{"formula": "CdGaON", "sg": "Pca21", "xc": "HSE", "computed Eg^dir [eV]": 1.67, "ρ [g/cm³]": 6.56, "energy above the convex hull of competing phases [meV/atom]": 114}
{"formula": "Ba3Ti2O7", "sg": "I4/mmm", "xc": "HSE", "net magnetization [μ_B/atom]": 0.00}
{"formula": "LiDySe2(10-14) slab", "sg": "R-3m", "xc": "r2SCAN+rVV10", "E_surf [J/m²]": 0.59}
{"formula": "Ta2V3Si3(3 1 0) slab", "sg": "I4cm", "xc": "r²SCAN", "E_surf [J/m²]": 2.65}
{"formula": "Sc2PtGe", "sg": "Amm2", "xc": "r²SCAN", "shear modulus G [GPa]": 54, "E [GPa]": 141}
{"formula": "Nd3Au3Sb4", "sg": "I-43d", "xc": "HSE06+D3", "volume per atom [Å3/atom]": 23.9}
{"formula": "ZrCuGa", "sg": "P6_3/mmc", "xc": "r²SCAN", "volume per atom [Å3/atom]": 16.5}
{"formula": "calcium magnesium oxide (CaMgO2)", "sg": "Pnma", "case": "(1 0 1) facet", "xc": "r²SCAN", "E_surf [J/m²]": 1.54}
{"formula": "ZrIrP", "sg": "Pnma", "xc": "r²SCAN", "ρ [g/cm³]": 11.32, "energy above the convex hull of competing phases [meV/atom]": -65, "cohesive energy Ec [eV atom⁻¹]": 6.66, "DOS at EF [per eV per atom]": 0.13}
{"formula": "Sc3ReSi3", "sg": "P2_1/c", "xc": "r²SCAN", "shear modulus G [GPa]": 79, "E [GPa]": 197}
{"formula": "Pt5Au4(0001) slab", "sg": "P-3m1", "case": "slab: large", "xc": "RPBE", "RPBE Ead(OH) [eV]": 1.60, "RPBE Ead(OOH) [eV]": 4.73, "difference in adsorption energies ΔΔE_ads(OH − OOH) at the RPBE level [eV]": -3.134}
{"formula": "Rb2CuTaS4", "sg": "Fddd", "xc": "r2SCAN+rVV10", "net magnetization [μ_B/atom]": 0.00}
{"formula": "Zr5Al3N", "sg": "P6_3/mcm", "case": "F in an interstitial position (F_i)", "xc": "r²SCAN", "relaxation volume of one F interstitial [Å3]": 10.1, "net cell magnetic moment change ΔM for one added F atom [μ_B]": 0.00}
{"formula": "Gd3BiO3", "sg": "C2/m", "xc": "r2SCAN+rVV10", "bulk modulus [GPa]": 100}
{"formula": "Hf4In5Al(2 1 1) slab", "sg": "P4/m", "xc": "r2SCAN+rVV10", "E_surf [J/m²]": 1.47}
{"formula": "SnSb2Te3(0001) slab", "sg": "P-3m1", "xc": "r2SCAN+rVV10", "WF [eV]": 4.97}
{"formula": "NiCoV4O12", "sg": "C2", "xc": "r2SCAN+U (on a learned potential's structures, which DFT didn't relax again where its forces were small, with any size correction from that potential's own relaxations)", "migration energy Em of Cu_i along the easiest route [eV]": 0.917}
{"formula": "AgZn3InS5", "sg": "P1", "case": "(021) surface", "xc": "r2SCAN+rVV10", "remark": "a learned potential puts a cut that couldn't be used 0.09 J/m² lower", "EA (semi-local DFT) [eV]": 4.41, "semi-local DFT ionization potential (IP) [eV]": 6.14}
{"formula": "NaAgSb2", "sg": "Cmcm", "xc": "r2SCAN+rVV10", "net magnetization [μ_B/atom]": 0.00}
{"formula": "DyPtBi", "sg": "F-43m", "case": "B in an interstitial position (B_i)", "xc": "r²SCAN", "remark": "4f moments left out", "binding energy of an extra boron atom to the host lattice [eV]": -3.73, "relaxation volume of one B interstitial [Å3]": 8.2, "net cell magnetic moment change ΔM for one added B atom [μ_B]": 0.97}
{"formula": "MgPd2Sn2(0 1 1) slab", "sg": "Pmmn", "xc": "r²SCAN", "E_surf [J/m²]": 0.90}
{"formula": "Mn3Ga2O8", "sg": "C2/m", "xc": "r²SCAN", "volume per atom [Å3/atom]": 10.8}
{"formula": "YMoC2", "sg": "Pnma", "case": "(101) surface", "xc": "r²SCAN", "E_surf [J/m²]": 1.64}
{"formula": "Mg2VO3", "sg": "Immm", "xc": "r2SCAN+U", "shear modulus G [GPa]": 126, "E [GPa]": 305}
{"formula": "Y2GaS", "sg": "Cmcm", "xc": "r2SCAN+rVV10", "net magnetization [μ_B/atom]": 0.00}
{"formula": "pyrochlore lanthanum stannate", "xc": "HSE", "computed Eg^dir [eV]": 4.48, "expt.": "optical gap = 3.93 eV (cubic, hydrothermal powder, 13 nm crystallites, from absorption edge, UV-vis diffuse reflectance)"}
{"formula": "Zr6C5(1 3 1) slab", "sg": "C2/m", "xc": "r²SCAN", "E_surf [J/m²]": 1.82}
{"formula": "La12Ni6O25", "sg": "C222", "case": "neutral O vacancy", "xc": "r²SCAN", "vacancy-induced Δμ_tot [μ_B]": 4.15}
{"formula": "Ti3GeO8", "sg": "P2/m", "xc": "r²SCAN", "heat of formation [eV atom⁻¹]": -2.93}
{"formula": "UH3CPO5", "sg": "P-1", "xc": "r2SCAN+rVV10", "bulk modulus [GPa]": 28}
{"formula": "ScSnO(1 0 2) slab", "sg": "P4/nmm", "xc": "r²SCAN", "remark": "on (102), N next to Sc and Sn, H to Sc", "NH3 dissociated-state energy with the fragments next to each other (r2SCAN meta-GGA) [eV]": -1.46}
{"formula": "witherite (BaCO3)", "sg": "Pnma", "xc": "r²SCAN", "ρ [g/cm³]": 4.29, "energy above the convex hull of competing phases [meV/atom]": -390, "cohesive energy Ec [eV atom⁻¹]": 6.06, "expt.": "density = 4.3 g/cm³ (witherite)"}